crystal	symmetry	system	method	result
Mn2Ge	I4/mmm	Fe substituting for Mn (Fe_Mn) (12-fold site), doped with 25% iron	r2SCAN	DOS near EF (about ±0.4 eV) 0.575 states/eV per atom; spin polarization P close to the Fermi level -7.31 %; net μ_spin per cell 10.69 μ_B; maximum local spin moment 3.202 μ_B
Hf5Bi4	I4/m	(001) surface, 3.8 Å film	HSE06	calculated electronic band gap 0.00 eV
Al5NP3As	Imm2	(100) surface, 5.6 Å thick	r2SCAN	conduction band minimum below the vacuum level 4.96 eV
Y2Ir3PtSi4	P-4m2	neutral missing Y atom (V_Y), 30-atom cell, chemical potentials of the pure elements	r2SCAN	formation enthalpy 4.59 eV